First-principles data

With PBE0-D3(BJ)//ωB97X-D3(BJ), we obtain for the gas-phase dissociative ionization e⁻ + PF3 → PF2⁺ + F + 2 e⁻ (remark: not checked against measurements) a 0 K thermochemical threshold energy of 14.45 eV.
With HSE06 + Boltzmann transport with a constant mean free path, we obtain for PdBi (P21/c) (r2SCAN structure, axes a < c < b) (remark: the same calculation in r2SCAN missed its lab check) an apparent carrier concentration from the magnitude of the mean Hall coefficient at 295 K of 23.7 ×10²² cm⁻³ and a Hall mobility per nm of mean free path at 295 K of 0.179 cm²/(V s).
With PBEsol ΔSCF on r²SCAN geometries, we obtain for Cl replacing S (ClS) in 2H-MoS2 (2H polytype, at the measured lattice, charge +1, atom: S with 3 Mo at 2.40 Å, 3.1 Å from the defect) (remark: such values missed their lab check, which had only other elements) an EB(S 2p) − EB(S 2p, perfect crystal) of 0.45 eV.
Calculations on the gas-phase reaction SiEtCl3 → SiCl3 + Et with a collision-limit estimate on ωB97M(2)//PBE0-D3(BJ) (remark: not checked against measurements) yield a log10 of the upper-bound first-order rate constant (s⁻¹) in the high-pressure limit at 200 °C of -22.9, a log10 of the upper-bound first-order rate constant (s⁻¹) in the high-pressure limit at 300 °C of -15.5 and a log10 of the upper-bound first-order rate constant (s⁻¹) in the high-pressure limit at 400 °C of -10.2.